Simulation summary

ThSnTe4 (Cmc21) | rev-vdW-DF2 | average volume per atom 35.2 Å³ per atom
SrAcAlGeO6 (F-43m) | HSE06 hybrid DFT | theoretical direct band gap 4.92 eV | theoretical density 7.55 g cm⁻³ | E_compound − E_competing phases 49 meV/atom
Suzuki phase Na6CdCl8 | r2SCAN meta-GGA | theoretical energy band gap 4.87 eV
ZnIn2Te4 (I-42m), start: r²SCAN | derived from G0W0 from r²SCAN | theoretical absolute deviation of the G₀W₀ quasiparticle gap from 1.7 eV 0.02 eV